With DFT (r2SCAN), we obtain for interstitial Li in rhombohedral BaTiO3 (space group R3m) a Q_Bader(Li), q = +1 of 0.87 e.